DFT results

[HSE06 on r2SCAN+rVV10 geometries] unsupported 8-cation-layer HfO₂ (100) slab cleaved from the tetragonal P42/nmc phase, indexed on a 3.6 × 3.6 × 5.2 Å cell, with 1 × (O replaced by NH) on each face per 37 Å² cell (remark: not checked against measurements): energy of the crystal that it was cut from relative to the bulk monoclinic (P21/c) phase = 154.7 meV per cation
[r2SCAN on r2SCAN+rVV10 geometries] slab model of the orthorhombic Pca21 Hf₀.₅Zr₀.₅O₂ (011) surface (free-standing, 6 cation layers), polar axis c, Hf and Zr in alternate planes, bare (remark: not checked against measurements): energy of the crystal that it was cut from relative to the bulk monoclinic (P21/c) phase = 54.6 meV per cation